Computed values

| crystal | space group | theory | remark | net magnetization [μB per atom] |
|---|---|---|---|---|
| Bi₂La₄Sb | I4̄2d | DFT (PBEsol) | - | 0.00 |
| ThNd₃ | R3̄m | r²SCAN+rVV10 | 4f moments left out | 0.00 |
| Cr₂MoC | Cmcm | DFT (r2SCAN) | - | 0.00 |
| CO₂ phase III | - | HSE06+D3 | - | 0.00 |
| SnGa₃Mn₁₁Ta | Pm3̄m | DFT (r2SCAN) | - | 1.00 |
| Nb₂TiSbTe₆ | Fmm2 | DFT (r2SCAN) | - | 0.00 |
| AuAgLi₂S₂ | C2/m | r²SCANh | - | 0.00 |
| Gd2Mn2Ni5Cu3 | Cmcm | DFT (r2SCAN) | - | 0.50 |
| SnSr₃O₄ | I4̄3m | DFT (r2SCAN) | - | 0.00 |
| Y₂Ge₂O₇ | C2/m | DFT (r2SCAN) | - | 0.00 |
| Ba5Bi6O18 | P1 | DFT (r2SCAN) | - | 0.00 |
| As2TeO8 | P21/c | r²SCAN+rVV10 | - | 0.00 |
| NiGa12O19 | R-3 | DFT (r2SCAN) | the magnetic order is undecided | 0.06 |
| ordered Mg₀.₅Cd₀.₅ | P4/mmm | DFT (PBEsol) | - | 0.00 |
| YZr9O20 | P1 | DFT (r2SCAN) | the magnetic order is undecided | 0.03 |
| Ba₃SiO₅ | Pa3̄ | r²SCAN0 | - | 0.00 |